compound, symmetry, functional, remark, result
HgCd3S4, Pmn21, r2SCAN+SOC, -, "S (undoped, τ ∝ 1/DOS, 600 K) -963 uV/K"
La3CuSiS7, P63, r2SCAN+SOC, -, "S (undoped, τ ∝ 1/DOS, 900 K) -1151 uV/K"
Sc2Rh5SiB2, P4/mbm, r2SCAN+SOC, "The undoped crystal's own electrons and holes change the coefficient by 10 μV/K or more up to 10²¹ per cm³ at 300 K, up to 10²¹ at 600 K and up to 10²¹ at 900 K, and the second set's often at heavier doping and lower temperature too. Those values, of which some even have their sign reversed, hang on the overlap, and on giving electrons and holes the same relaxation time. r2SCAN can close a real gap. HSE06 gives these bands no gap", "S (undoped, τ ∝ 1/DOS, 300 K) -6 uV/K"
CdAl4P4Se, R3m, HSE06+SOC, -, "S (undoped, τ ∝ 1/DOS, 900 K) -744 uV/K"
Ge2TeSe, R-3m, HSE06+SOC, -, "S (undoped, τ ∝ 1/DOS, 300 K) 658 uV/K; S (undoped, τ ∝ 1/DOS, 600 K) 378 uV/K; S (undoped, τ ∝ 1/DOS, 900 K) 256 uV/K"
SnSiSe4, P-42c, HSE06+SOC, -, "S (undoped, τ ∝ 1/DOS, 600 K) -969 uV/K"
TlLuTe2, R-3m, r2SCAN+SOC, "The undoped crystal's own electrons and holes change the coefficient by 10 μV/K or more up to 10¹⁸ per cm³ at 900 K, and the second set's often at heavier doping and lower temperature too. Those values hang on the gap, and on giving electrons and holes the same relaxation time. r2SCAN usually makes a gap too narrow. HSE06 gives these bands a gap of 0.79 eV", "S (undoped, τ ∝ 1/DOS, 300 K) 1018 uV/K"
SiAs4Te7, P-3m1, r2SCAN+SOC, "The undoped crystal's own electrons and holes change the coefficient by 10 μV/K or more up to 10¹⁹ per cm³ at 300 K, up to 10²⁰ at 600 K and up to 10²⁰ at 900 K, and the second set's often at heavier doping and lower temperature too. Those values, of which some even have their sign reversed, hang on the gap, and on giving electrons and holes the same relaxation time. r2SCAN usually makes a gap too narrow. HSE06 gives these bands a gap of 0.17 eV", "S (undoped, τ ∝ 1/DOS, 300 K) -31 uV/K; S (undoped, τ ∝ 1/DOS, 600 K) -19 uV/K; S (undoped, τ ∝ 1/DOS, 900 K) -26 uV/K"
3R-CaGe2, R-3m, HSE06+SOC, -, "S (undoped, τ ∝ 1/DOS, 300 K) 18 uV/K; S (undoped, τ ∝ 1/DOS, 600 K) 56 uV/K; S (undoped, τ ∝ 1/DOS, 900 K) 68 uV/K"
C14H16N2O8Zn, P-1, r2SCAN+SOC, -, "S (undoped, τ ∝ 1/DOS, 900 K) 343 uV/K"
Ca4SbAsO, I4mm, r2SCAN+SOC, -, "S (undoped, τ ∝ 1/DOS, 600 K) -696 uV/K"
BaAg2O4, I41/a, r2SCAN+SOC, "The undoped crystal's own electrons and holes change the coefficient by 10 μV/K or more up to 10¹⁹ per cm³ at 900 K, and the second set's often at heavier doping and lower temperature too. Those values hang on the gap, and on giving electrons and holes the same relaxation time. r2SCAN usually makes a gap too narrow. HSE06 gives these bands a gap of 2.45 eV; The holes are so heavy that they may hop rather than move in bands, which the calculation assumes", "S (undoped, τ ∝ 1/DOS, 600 K) -176 uV/K"